We ran DFT-LDA on CoNi3Ge2 (P4mm) (+1.6% biaxial strain in the (001) plane) and found that its DOS within ~0.2 eV of EF is 0.713 states/eV per atom. We ran DFT-LDA on La₄SnAsTe₂ (P2/m) (on the lattice of La4GeAsTe2) and found that its DOS within ~0.2 eV of EF is 0.340 states/eV per atom. When the Mn-Ni-Li compound MnNi₂Li (Fm3̄m) (on the lattice of MnPd2Li) is calculated with GGA-PBEsol, the DOS within ~0.2 eV of EF is 0.512 states/eV per atom, the average Fermi velocity is 4.241 10⁵ m/s, the spin polarisation of the electronic states near the Fermi level is -2.62 %, the polycrystalline shear modulus in the Voigt-Reuss-Hill approximation is 30.65 GPa, the E_Hill is 72.60 GPa and the elastic tensor component C11 is 56.95 GPa. We ran r2SCAN meta-GGA on the Al-Mn compound Al₇Mn₂ (C2/m) and found that its DOS within ~0.2 eV of EF is 0.366 states/eV per atom, its spin polarisation of the electronic states near the Fermi level is 7.62 % and its largest local magnetic moment (spin contribution) is 2.457 μ_B. When LuScSi₂ (lutetium scandium silicide) (Amm2) is calculated with r2SCAN+D3(BJ), the DOS within ~0.2 eV of EF is 0.451 states/eV per atom and the average Fermi velocity is 5.002 10⁵ m/s. We ran HSE06 hybrid DFT on the Ni-Ag-Cu-Sn compound NiAg₂CuSn₄ (C2/m) and found that its DOS within ~0.2 eV of EF is 0.293 states/eV per atom. We ran GGA-PBEsol on LuCu₂Si (lutetium copper silicide) (Cmcm) (+1% biaxial strain in the (100) plane) and found that its DOS within ~0.2 eV of EF is 0.397 states/eV per atom, its strain energy Es is 1.330 meV atom⁻¹ and its mean in-plane stress σ∥ (positive = tensile) is 1.774 GPa. When Ga4NAs3 (Cm) (+2.25% shear strain between [010] and [100]) is calculated with GGA-PBEsol, the DOS within ~0.2 eV of EF is 0.061 states/eV per atom, the strain energy Es is 1.188 meV atom⁻¹ and the σ_shear is 0.849 GPa. We ran BEEF-vdW on body-centered cubic Ta and found that its DOS within ~0.2 eV of EF is 1.387 states/eV per atom and its average Fermi velocity is 5.727 10⁵ m/s. We ran r2SCAN meta-GGA on CoNi3SiGe (P3m1) and found that its DOS within ~0.2 eV of EF is 0.563 states/eV per atom. We ran HSE06 hybrid DFT on B2 NiAl and found that its DOS within ~0.2 eV of EF is 0.287 states/eV per atom and its average Fermi velocity is 10.62 10⁵ m/s. When TbAuCu4 (F-43m) (on the lattice of UAuCu4) is calculated with HSE06 hybrid DFT, the DOS within ~0.2 eV of EF is 0.709 states/eV per atom and the spin polarisation of the electronic states near the Fermi level is -62.70 %. We ran GGA-PBEsol on Hf6NO (R-3) (at 1.5 GPa) and found that its DOS within ~0.2 eV of EF is 0.502 states/eV per atom. When the Mg-Nb-Co compound MgNbCo₂ (Fm3̄m) is calculated with r2SCAN+SOC, the DOS within ~0.2 eV of EF is 0.407 states/eV per atom, the largest local magnetic moment (spin contribution) is 0.898 μ_B and the largest absolute orbital contribution to an atom's magnetic moment is 0.024 μ_B. When SiTe (P6₃mc) is calculated with r2SCAN+rVV10, the DOS within ~0.2 eV of EF is 0.392 states/eV per atom, the average Fermi velocity is 3.234 10⁵ m/s and the ΔE (vs. Cmc21 phase) is 512.5 meV atom⁻¹. We ran SCAN on the Mg-Sc-Al compound Mg₃Sc₄Al (P4/mmm) and found that its DOS within ~0.2 eV of EF is 0.856 states/eV per atom. When Pt₄Zr₄CN (C2/m) is calculated with GGA-PBEsol, the DOS within ~0.2 eV of EF is 0.904 states/eV per atom. We ran GGA-PBEsol on the Pt-Ag compound PtAg₃ (P6₃/mmc) (started as Cmcm) and found that its DOS within ~0.2 eV of EF is 0.297 states/eV per atom, its polycrystalline shear modulus in the Voigt-Reuss-Hill approximation is 31.60 GPa, its E_Hill is 87.67 GPa, its ΔE (vs. I4/mmm phase) is 163.4 meV atom⁻¹, its Poisson's ratio (Hill) is 0.387 and its vL (polycrystal) is 3.759 km/s. When Hf2MnIr2NiAl2 (P-4m2) is calculated with r2SCAN meta-GGA, the DOS within ~0.2 eV of EF is 0.445 states/eV per atom, the polycrystalline shear modulus in the Voigt-Reuss-Hill approximation is 87.69 GPa, the E_Hill is 230.4 GPa, the elastic tensor component C11 is 338.2 GPa, the elastic tensor component C12 is 118.2 GPa and the elastic tensor component C13 is 163.2 GPa. When ZrS (zirconium sulfide) (F4̄3m) is calculated with HSE06 hybrid DFT, the DOS within ~0.2 eV of EF is 0.894 states/eV per atom, the average Fermi velocity is 4.232 10⁵ m/s and the ΔE (vs. P4/nmm phase) is 586.0 meV atom⁻¹. We ran DFT-LDA on the Sr-Ir-Rh-Zn compound Sr₂IrRhZn₄ (Amm2) (+1.12% shear strain between [001] and [100]) and found that its DOS within ~0.2 eV of EF is 0.498 states/eV per atom. When Pt₃Ge (platinum germanide) (I4/mcm) (at 3 GPa) is calculated with DFT-LDA (remark: doubtful: the average over energy may be far from the value at the Fermi level itself, and can even change the other way), the DOS within ~0.2 eV of EF is 0.258 states/eV per atom. When Pt2CuAl (P2/m) (+2% uniaxial strain along [001], other dimensions held) is calculated with GGA-PBEsol, the DOS within ~0.2 eV of EF is 0.505 states/eV per atom, the average Fermi velocity is 4.978 10⁵ m/s, the strain energy Es is 4.379 meV atom⁻¹ and the uniaxial stress σ (positive in tension) is 5.215 GPa. We ran GGA-PBEsol on UCoSb₂ (uranium cobalt antimonide) (P4/nmm) (remark: not the ground state) and found that its DOS within ~0.2 eV of EF is 2.028 states/eV per atom, its spin polarisation of the electronic states near the Fermi level is 52.36 %, its polycrystalline shear modulus in the Voigt-Reuss-Hill approximation is 41.81 GPa, its E_Hill is 110.8 GPa, its elastic tensor component C11 is 177.9 GPa and its elastic tensor component C12 is 107.8 GPa.